Computed values

When barium palladium silicide (BaPd₂Si) (Pnma) is calculated with r²SCAN, the resistivity–mean free path product along the worst axis is 86.2 ×10⁻¹⁶ Ω m².
When strontium platinum scandium oxide (Sr₂PtScO₆) (C2/m) is calculated with r²SCAN, the resistivity–mean free path product along the worst axis is 32.0 ×10⁻¹⁶ Ω m² and the transport spin polarization Pt is -99 %.